Computed values

r²SCAN predicts that a-Zr$_{0.61}$W$_{0.39}$ (remark: a learned potential made the glass) has a tensile modulus of 75.610 GPa.
HSE06+SOC predicts that IrP$_3$Si$_3$ in P2$_1$ has an undoped conductivity σ divided by scattering time τ at 900 K of 5e-05 ×10¹⁸ per Ω m s.
r²SCAN+SOC gives CaCuSb in P6$_3$/mmc (remark: The undoped crystal's own electrons and holes change the coefficient by 10 μV/K or more up to 10¹⁹ per cm³ at 300 K, up to 10²⁰ at 600 K and up to 10²⁰ at 900 K, and the second set's often at heavier doping and lower temperature too. Those values, of which some even have their sign reversed, hang on the overlap, and on giving electrons and holes the same relaxation time. r2SCAN can close a real gap. HSE06 gives these bands a gap of 0.11 eV) an intrinsic a-axis thermopower at 900 K of 8 μV K⁻¹.
r²SCAN+rVV10 gives Au(111) on TiSi-ended Ti5Si3(0001) (Mn5Si3 structure) (remark: this method failed its lab check) a W$_{adh}$ (upper limit 2 × metal surface energy) of 2.15 J/m^2.
r²SCAN+rVV10 gives a Zn$_2$SnO$_4$ (101) [spinel (111)]/Sc$_2$O$_2$S (0001) junction a work of separation of 1.14 J/m^2 and a potential step due to the interface dipole of -0.26 eV.
r²SCAN gives Au$_4$Rh in I4/m an Au-site V$_{zz}$ of 1.95 ×10²¹ V/m², an Au-site field-gradient asymmetry parameter of 0.93, a magnitude of the Au quadrupole coupling constant of 25.8 MHz and a position of the highest-frequency peak in the gold NQR spectrum of 14.6 MHz.
r²SCAN+U predicts that F$_6$InMnSc in P312 has a Mn root mean square displacement (1D RMSD) at 298 K of 0.152 Å, a Sc root mean square displacement (1D RMSD) at 298 K of 0.142 Å, an In root mean square displacement (1D RMSD) at 298 K of 0.199 Å and a F root mean square displacement (1D RMSD) at 298 K of 0.187 Å.
r²SCAN gives a neutral vacant vanadium site in N$_8$Ti$_7$V in Fm-3m (V-rich) (remark: ends as Ti on V's site, 4.2 Å from a vacancy of Ti) a formation energy E$_f$ of 1.68 eV.